Simulation summary

the reaction AlH(CH3)2Cl* + NiCl* → Al(CH3)2Cl* + NiHCl* on Al/Ni-terminated NiAl(110) | RPBE//rev-vdW-DF2 (remark: this method puts whole depositions too far uphill) | energy change of the surface reaction, each species adsorbed on its own -0.61 eV
Mo(110) at a terrace loading of 0.9 F/nm², etch step *MoF4 + *F → MoF5(g) (the Mo is an adatom, and takes F from the terrace), 1.12 nm² cell | RPBE//r2SCAN+rVV10 (remark: not checked against measurements) | reaction energy with the products still adsorbed 1.10 eV | reaction energy, final state the adsorbed product in its most stable form found 0.46 eV
the reaction CH2CCH* → CH2C* + CH* on Al-terminated θ-CuAl2(001) | r2SCAN+rVV10//rev-vdW-DF2 (remark: not checked against measurements) | energy change of the surface reaction, each species adsorbed on its own 0.00 eV
the reaction CH3OH* → CH3* + OH* on Ir(111) precovered with 13.6 F per nm², 1.03 nm² cell | r2SCAN+rVV10//rev-vdW-DF2 (remark: not checked against measurements) | energy change of the surface reaction, each species adsorbed on its own 0.54 eV
formation of SiHCl2* and H* from SiH2Cl2* on the Ni/Si-terminated NiSi(111) slab at an initial coverage of 2.6 Si* per nm², 1.16 nm² cell | optB88-vdW//rev-vdW-DF2 (remark: not checked against measurements) | energy change of the surface reaction, each species adsorbed on its own -0.66 eV
hydroxylated α-Al2O3(0001) with 15.3 bridging OH/nm², reaction O-AlMe2* + O3 → O-AlMe(OOOMe)* (oxidant's insertion; following O-H* + AlMe3 → O-AlMe2* + CH4; the grafted Al is bonded to one O and one OH of the surface), 1.37 nm² cell | HSE06-D3(BJ)//r2SCAN+rVV10 (remark: not checked against measurements) | reaction energy from separated reactants to product -3.49 eV | reaction energy relative to the separated reactants, product at the best site found -3.78 eV
a-HfO2 slab with 6.7 surface OH per nm², reaction Si(nBu)(OH)3 → Si(nBu)(OH)2* + OH* (Si(nBu)(OH)3 = butyltrihydroxysilane), 1.19 nm² cell | ωB97M-V//r2SCAN+rVV10 (remark: not checked against measurements; one patch of a glass that a learned potential made; other bonds change too) | reaction energy from the separated reactants to the adsorbed products -1.21 eV
Pt(CH2CHCH2)(CH2CHCH)(ads) → Pt(CH2CHCH2)(ads) + CH2CHCH(ads) on PtSi(011) with Si termination, axes b < a < c | RPBE//rev-vdW-DF2 (remark: this method puts whole depositions too far uphill) | energy change of the surface reaction, each species adsorbed on its own -0.34 eV
reaction Al(hfac)(CH3)* → Al(hfac)* + CH3* on Rh(111), hfac: hexafluoroacetylacetonate | r2SCAN+rVV10//rev-vdW-DF2 (remark: this method puts whole depositions too far uphill; the slab's lower magnetic state isn't used) | energy change of the surface reaction, each species adsorbed on its own 0.46 eV
a-SiO2 slab with 4.1 surface OH per nm², reaction Mo(cht)(CO)3 → Mo(cht)(CO)2* + CO (Mo(cht)(CO)3 = tricarbonyl(cycloheptatriene)molybdenum) at a full inhibitor layer of (dimethylamino)trimethylsilane (bound by SiMe3(NMe2) + H* → SiC3H9* + C2H7N; 2.8 per nm²), 1.45 nm² cell | rev-vdW-DF2//r2SCAN+rVV10 (remark: not checked against measurements; one patch of a glass that a learned potential made; the slab has a lower form) | ΔE_rxn (separated reactants → separated products) 1.90 eV
Si(111) with one H bonded to every outermost Si atom, etch step (*Si)3SiH + Br2(g) → (*Si)2SiHBr + *SiBr (Br2 breaking the Si-Si back bond), 1.15 nm² cell | RPBE//r2SCAN+rVV10 (remark: not checked against measurements; a ligand bridges two atoms, which the equation doesn't show; other bonds change too) | reaction energy relative to the separated reactants 0.92 eV
CHNH2_ads → CHNH_ads + H_ads on silicon-terminated TiSi2(111) with the C54 structure | RPBE//rev-vdW-DF2 (remark: not checked against measurements) | energy change of the surface reaction, each species adsorbed on its own -0.34 eV
amorphous WO3 with 4.1 OH per nm² (a model of tungsten's native oxide), reaction O-H* + Ru(tmm)(CO)3 → O-Ru(CO)3(tmm·H)* (Ru(tmm)(CO)3 = tricarbonyl(trimethylenemethane)ruthenium), 1.46 nm² cell | optB88-vdW//r2SCAN+rVV10 (remark: not checked against measurements; one patch of a glass that a learned potential made) | reaction energy from the separated reactants to the adsorbed products -1.20 eV
ligand dissociation over Si-terminated NiSi2(111) (*Ni(CH3N(CH3)CH2C(CH3)O) → *Ni + *CH3N(CH3)CH2C(CH3)O) | rev-vdW-DF2 (remark: this method puts whole depositions too far uphill) | energy change of the surface reaction, each species adsorbed on its own 0.12 eV
bixbyite-structure Y2O3(111) surface hydroxylated with 3.1 bridge-bonded OH per nm², reaction OH* + aniline → NHPh* + H2O (surface group's replacement), 1.94 nm² cell | RPBE//r2SCAN+rVV10 (remark: not checked against measurements; the product isn't quite the equation's) | ΔE_rxn from the separated reactants to the separated products 1.49 eV | energy change from separated reactants to products still adsorbed on the surface 0.68 eV | E_des of the gaseous product 0.82 eV
CNH* → CN* + H* on W(110) | rev-vdW-DF2 (remark: not checked against measurements) | energy change of the surface reaction, each species adsorbed on its own -0.83 eV
vitreous Si4O5N2, reaction Si-O + H2O → Si-OH + H-O of one molecule with one Si-O bond, mean over 3 typical bonds | r2SCAN+rVV10 (remark: this method missed its lab check on reaction energies; a learned potential made the glass; at some sites the attacked bond doesn't fully break) | energy of reaction from the separated gas molecule and glass, negative when energetically favored 0.91 eV
reaction H2* + F* → HF* + H* on Ru(0001) precovered with 5.9 I per nm², 1.02 nm² cell | rev-vdW-DF2 (remark: not checked against measurements) | energy change of the surface reaction, each species adsorbed on its own 0.25 eV
otherwise H-covered Si(110), reaction SiH2(g) → SiH2* (addition to dangling bonds; the Si atom bridges the two sites) at two bonded surface atoms (bare Ge and bare Ge), 1.25 nm² cell | HSE06-D3(BJ)//r2SCAN+rVV10 with a ωB97M-V cluster correction (remark: not checked against measurements; a structure isn't fully relaxed) | reaction energy from separated reactants to product -2.70 eV
reaction TaCp(CO)3* → Ta(CO)3* + (Cp)* on Si-terminated TaSi2(10-12) | r2SCAN+rVV10//rev-vdW-DF2 (remark: this method puts whole depositions too far uphill; the surface itself rearranges) | energy change of the surface reaction, each species adsorbed on its own 0.53 eV
decomposition of adsorbed TaNF4 to adsorbed TaNF3 and adsorbed F on the nitrogen-terminated (10-11) face of ε-TaN | RPBE//rev-vdW-DF2 (remark: this method puts whole depositions too far uphill) | energy change of the surface reaction, each species adsorbed on its own -0.93 eV
the reaction SiCl3OH* → SiCl3* + OH* on Si-terminated Mo3Si(110) | r2SCAN+rVV10//rev-vdW-DF2 (remark: not checked against measurements) | energy change of the surface reaction, each species adsorbed on its own -0.44 eV
surface reaction COOH_ads → CO2_ads + H_ads on CoAl(110), Al/Co termination | r2SCAN+rVV10//rev-vdW-DF2 (remark: not checked against measurements; the slab's lower magnetic state isn't used) | energy change of the surface reaction, each species adsorbed on its own -0.42 eV
W(CH3)* → W(CH2)* + H* on the Si-terminated tetragonal WSi2(112) surface | rev-vdW-DF2 (remark: this method puts whole depositions too far uphill) | energy change of the surface reaction, each species adsorbed on its own 0.00 eV
pristine Co(0001), reaction CoCp2 → C10H9Co* + H* (by C-H scission; CoCp2 = bis(cyclopentadienyl)cobalt) at a full inhibitor layer of aniline (bound by aniline → C6H6N* + ½ H2; 2.0 per nm²), less one molecule per cell,, 1.47 nm² cell | r2SCAN+rVV10 (remark: not checked against measurements; its electronic state is in doubt) | reaction energy from the separated reactants to the adsorbed products -1.68 eV
CH2NH2* → CHNH2* + H* on Ni(111) | optB88-vdW//rev-vdW-DF2 (remark: not checked against measurements) | energy change of the surface reaction, each species adsorbed on its own 0.08 eV
vitreous Ta2O5, reaction Ta-O + HF → Ta-F + H-O of one molecule with one Ta-O bond, at one 2.07 Å bond picked as typical, with the attacked Ta bonded to 6 O, and the leaving O to 3 Ta at angles of 106° and 106° to the bond | PBE0-D3(BJ) on r2SCAN+rVV10 geometries (remark: the same calculation in r2SCAN+rVV10 missed its lab check on reaction energies; a learned potential made the glass; other bonds change too; the search is unsure in glasses with a metal; the attacked bond doesn't fully break) | energy of reaction from the separated gas molecule and glass, negative when energetically favored 0.79 eV
Br loss from MoO2Br2* to give MoO2Br* and Br* on the Si-terminated (10-11) facet of hexagonal-phase MoSi2 | RPBE//rev-vdW-DF2 (remark: this method puts whole depositions too far uphill; the surface itself rearranges) | energy change of the surface reaction, each species adsorbed on its own -0.49 eV
OH-covered Cu2O(100) (5.6 bridging OH per nm²), a model for native Cu oxide, reaction RuCp2 → C10H9Ru* + H* (by C-H scission, and then H2O leaves to the gas, taking the surface's OH with it; RuCp2 = bis(cyclopentadienyl)ruthenium), 1.43 nm² cell | HSE06-D3(BJ)//r2SCAN+rVV10 (remark: not checked against measurements; the gaseous product is hardly bound there) | reaction energy from the separated reactants to the adsorbed products 0.30 eV
the reaction SiH2I2* → SiHI2* + H* on Si-terminated ZrSi2(021) (axes c < a < b) | r2SCAN+rVV10//rev-vdW-DF2 (remark: not checked against measurements) | energy change of the surface reaction, each species adsorbed on its own -1.44 eV
amorphous GeS2, reaction Ge-S + H2O → Ge-OH + H-S of one molecule with one Ge-S bond, at one 2.22 Å bond picked as typical, with the attacked Ge bonded to 4 S, and the leaving S to 2 Ge at an angle of 100° to the bond | r2SCAN on r2SCAN+rVV10 geometries (remark: the same calculation in r2SCAN+rVV10 missed its lab check on reaction energies; a learned potential made the glass) | energy of reaction from the separated gas molecule and glass, negative when energetically favored 0.69 eV
Si3H8* dissociation to SiH3SiHSiH3* + H* over Si-terminated TiSi(210) (lattice constants b < c < a) | RPBE//rev-vdW-DF2 (remark: not checked against measurements; an adsorbate has partly split) | energy change of the surface reaction, each species adsorbed on its own -0.06 eV